Computed values

[optB88-vdW//rev-vdW-DF2] the reaction AlHF* → AlF* + H* on Al-terminated NiAl(100) (remark: the same calculation in rev-vdW-DF2 missed its lab check): intrinsic activation energy of the surface step, from the adsorbed reactant = 0.38 eV
[r²SCAN+rVV10//rev-vdW-DF2] the reaction CH3CH2C* → CH3CHC* + H* on Si/Ti-terminated C54-TiSi2(131) (axes a < b < c) (remark: the same calculation in rev-vdW-DF2 missed its lab check): intrinsic activation energy of the surface step, from the adsorbed reactant = 0.69 eV
[optB88-vdW//rev-vdW-DF2] reaction Al(acac)(CH3)2* → Al(acac)(CH3)* + CH3* on Al/Cu-terminated θ-CuAl2(101), acac: acetylacetonate (remark: the same calculation in rev-vdW-DF2 missed its lab check): intrinsic activation energy of the surface step, from the adsorbed reactant = 0.73 eV, transition-state level on the energy profile, with the gas-phase reactant as zero = -0.58 eV
[rev-vdW-DF2] SiH3Cl(a) → SiH2Cl(a) + H(a) on Si-terminated t-WSi2(112) predosed to a coverage of 8.0 Cl atoms/nm², 1.24 nm² surface supercell (remark: this method missed its lab check on clean surfaces' barriers; the surface itself rearranges; the layer has a lower arrangement that the search missed; the layer rearranges into a higher form than its reference, and a lower one may exist; may include a further rebuilding of the surface): intrinsic activation energy of the surface step, from the adsorbed reactant = 1.38 eV
[RPBE//rev-vdW-DF2] SiF2* dissociation to SiF* + F* over Si-terminated HfSi(210) (lattice constants b < c < a): intrinsic activation energy of the surface step, from the adsorbed reactant = 0.23 eV, transition-state level on the energy profile, with the gas-phase reactant as zero = -1.12 eV
[rev-vdW-DF2] bond scission step SiH2I2* → SiHI2* + H* on the Co/Si-terminated (100) facet of CoSi at an initial coverage of 8.5 Cl* per nm², 1.17 nm² surface supercell (remark: this method missed its lab check on clean surfaces' barriers; the surface itself rearranges; it may split as it lands; the layer rearranges into a higher form than its reference, and a lower one may exist): intrinsic activation energy of the surface step, from the adsorbed reactant = 1.70 eV
[rev-vdW-DF2] dissociation of adsorbed CH3OH into adsorbed CH3O and H on the Ir(211) surface precovered with 1.6 MeCp ligands per nm², 1.82 nm² surface supercell (remark: this method missed its lab check on clean surfaces' barriers): intrinsic activation energy of the surface step, from the adsorbed reactant = 0.44 eV, reverse activation energy relative to the separately adsorbed products = 1.20 eV
[RPBE//rev-vdW-DF2] the reaction Ti(CH3)Cp2* → TiCp2* + CH3* on N/Ti-terminated TiN(100) (remark: the barrier may be far too high, as the path may not begin at the reactant's lowest pose): intrinsic activation energy of the surface step, from the adsorbed reactant = 1.09 eV
[optB88-vdW//rev-vdW-DF2] RuCl2(CO)3* → RuCl2(CO)2* + CO* on Ru(0001) with 7.9 CO/nm² preadsorbed, 1.02 nm² surface supercell (remark: the same calculation in rev-vdW-DF2 missed its lab check on clean surfaces' barriers): intrinsic activation energy of the surface step, from the adsorbed reactant = 0.53 eV, transition-state level on the energy profile, with the gas-phase reactant as zero = -1.84 eV, change in apparent activation energy relative to the clean surface, both measured from the gas phase = 2.70 eV
[rev-vdW-DF2] reaction Sc(Me-amd)Cp2* → Sc(cyclo[CCHCHCHCH])(Me-amd)(Cp)* + H* on Al/Sc-terminated Al3Sc(111) precovered with 2.5 CH3CH(CH2)CH3 per nm², 2.03 nm² cell, Me-amd: N,N'-dimethylacetamidinate (remark: this method missed its lab check on clean surfaces' barriers): intrinsic activation energy of the surface step, from the adsorbed reactant = 1.38 eV
[r²SCAN+rVV10//rev-vdW-DF2] reaction Zn(iPr-amd)(C2H5)* → Zn(iPr-amd)* + C2H5* on Co(0001), iPr-amd: N,N'-diisopropylacetamidinate (remark: the same calculation in rev-vdW-DF2 missed its lab check): intrinsic activation energy of the surface step, from the adsorbed reactant = 0.43 eV, transition-state level on the energy profile, with the gas-phase reactant as zero = -2.21 eV
[rev-vdW-DF2] the reaction cyclo[C(CH3)CH2CH2CH2CH2]* → cyclo[C(CH3)CH2CH2CH2CH]* + H* on Rh(100) (remark: this method missed its lab check): intrinsic activation energy of the surface step, from the adsorbed reactant = 0.11 eV
[r²SCAN+rVV10//rev-vdW-DF2] reaction Ni(CH2CHCH2)(Cp)* → Ni(CH2CHCH)(Cp)* + H* on Si-terminated NiSi2(111) precovered with 7.8 Cl per nm², 1.15 nm² surface supercell (remark: the same calculation in rev-vdW-DF2 missed its lab check on clean surfaces' barriers; the surface itself rearranges; the layer rearranges into a higher form than its reference, and a lower one may exist): intrinsic activation energy of the surface step, from the adsorbed reactant = 2.25 eV, transition-state level on the energy profile, with the gas-phase reactant as zero = 1.52 eV
[rev-vdW-DF2] reaction Ni(dmap)* → Ni* + dmap* on Ni/Si-terminated NiSi(010) (axes b < a < c), dmap: 1-dimethylamino-2-propoxide (remark: this method missed its lab check): intrinsic activation energy of the surface step, from the adsorbed reactant = 0.70 eV
[r²SCAN+rVV10//rev-vdW-DF2] reaction MoO2(acac)2* → MoO2(CH3C(O)CHC(CH2)O)(acac)* + H* on Mo(111), acac: acetylacetonate (remark: the same calculation in rev-vdW-DF2 missed its lab check): intrinsic activation energy of the surface step, from the adsorbed reactant = 0.31 eV, transition-state level on the energy profile, with the gas-phase reactant as zero = -7.51 eV
[RPBE//rev-vdW-DF2] the reaction ZrI3* → ZrI2* + I* on Al-terminated D023-ZrAl3(110): intrinsic activation energy of the surface step, from the adsorbed reactant = 0.23 eV
[optB88-vdW//rev-vdW-DF2] the reaction CHNH* → CNH* + H* on Al/Cu-terminated η2-CuAl(001) (axes b < c < a) (remark: the same calculation in rev-vdW-DF2 missed its lab check): intrinsic activation energy of the surface step, from the adsorbed reactant = 1.66 eV
[RPBE//rev-vdW-DF2] *AlCl3 → *AlCl2 + *Cl on Ni2Al3(10-11) (Al-terminated): intrinsic activation energy of the surface step, from the adsorbed reactant = 0.45 eV, transition-state level on the energy profile, with the gas-phase reactant as zero = -1.36 eV
[rev-vdW-DF2] *SiBr3CH3 → *SiBr2CH3 + *Br on Mo5Si3(110) (Si-terminated) (remark: this method missed its lab check; an adsorbed state has a lower form, perhaps behind a barrier; DFT didn't follow the whole path): intrinsic activation energy of the surface step, from the adsorbed reactant = 0.36 eV
[RPBE//rev-vdW-DF2] reaction Pt(CH3)3(Cp)* → Pt(cyclo[CCHCHCHCH])(CH3)3* + H* on Si-terminated PtSi(011) (axes b < a < c) precovered with 2.5 H per nm², 1.58 nm² surface supercell (remark: the reactant is unbound in this method, so this means little): intrinsic activation energy of the surface step, from the adsorbed reactant = 0.88 eV
[rev-vdW-DF2] reaction Hf(cyclo[CCHCHCHCH])Cp(NH)Cl* → HfCp(NH)Cl* + cyclo[CCHCHCHCH]* on Hf/N-terminated HfN(100) (remark: this method missed its lab check; DFT didn't follow the whole path): intrinsic activation energy of the surface step, from the adsorbed reactant = 0.92 eV
[rev-vdW-DF2] reaction CO* → C* + O* on Si-terminated Mo3Si(110) precovered with 3.0 CO per nm², 1.35 nm² surface supercell (remark: this method missed its lab check on clean surfaces' barriers): intrinsic activation energy of the surface step, from the adsorbed reactant = 1.84 eV, reverse activation energy relative to the separately adsorbed products = 1.31 eV, change in apparent activation energy relative to the clean surface, both measured from the gas phase = -0.13 eV
[rev-vdW-DF2] reaction Si2Cl6* → 2 SiCl3* on Si-terminated CoSi2(111) precovered with 0.7 iPr-dad per nm², 1.49 nm² cell, iPr-dad: 1,4-diisopropyl-1,4-diazabutadiene (remark: this method missed its lab check on clean surfaces' barriers; only an estimate, as no saddle converged): intrinsic activation energy of the surface step, from the adsorbed reactant = 1.17 eV, transition-state level on the energy profile, with the gas-phase reactant as zero = 0.48 eV
[r²SCAN+rVV10//rev-vdW-DF2] reaction Ru(EtCp)2* → Ru(EtCp)* + (EtCp)* on Al-terminated RuAl(100) precovered with 1.2 (EtCp) per nm², 1.61 nm² surface supercell (remark: the same calculation in rev-vdW-DF2 missed its lab check on clean surfaces' barriers; the barrier may be too high, as the path starts above the reactants' lowest state; the layer rearranges into a higher form than its reference, and a lower one may exist; the search may have missed a lower arrangement of the layer; the saddle is mainly another motion than the bond's breaking): intrinsic activation energy of the surface step, from the adsorbed reactant = 3.08 eV, transition-state level on the energy profile, with the gas-phase reactant as zero = 2.36 eV
[r²SCAN+rVV10//rev-vdW-DF2] reaction Ti(N(CH3)2)2Cl2* → Ti(N(CH3)2)2Cl* + Cl* on Al-terminated Al3Ti(110) precovered with 17.1 H per nm², 1.4 nm² surface supercell (remark: the same calculation in rev-vdW-DF2 missed its lab check on clean surfaces' barriers; the layer rearranges into a higher form than its reference, and a lower one may exist; the barrier may be far too high, as the path may not begin at the reactant's lowest pose; the search may have missed a lower arrangement of the layer): intrinsic activation energy of the surface step, from the adsorbed reactant = 0.75 eV
[RPBE//rev-vdW-DF2] reaction Al(C2H5)3* → Al(C2H5)2* + C2H5* on Al-terminated γ-TiAl(110) precovered with 17.5 F per nm², 1.37 nm² surface supercell (remark: the surface itself rearranges; the layer has a lower arrangement that the search missed; the barrier may be too high, as the path starts above the reactants' lowest state; the search may have missed a lower arrangement of the layer; may include a further rebuilding of the surface): intrinsic activation energy of the surface step, from the adsorbed reactant = 0.90 eV
[RPBE//rev-vdW-DF2] dissociation of adsorbed CH3NC(CH3)(O)O into adsorbed CH3NC(CH3)O and O on Cu(111): intrinsic activation energy of the surface step, from the adsorbed reactant = 0.07 eV
[r²SCAN+rVV10//rev-vdW-DF2] Ta(CH3)3Cl2* → Ta(CH3)3Cl* + Cl* step on Si-terminated TaSi2(10-12) at a CH3 precoverage of 6.5 nm⁻², 1.53 nm² surface supercell (remark: the same calculation in rev-vdW-DF2 missed its lab check on clean surfaces' barriers; the surface itself rearranges; the saddle has no imaginary mode on a rigid slab; the layer rearranges into a higher form than its reference, and a lower one may exist): intrinsic activation energy of the surface step, from the adsorbed reactant = 1.95 eV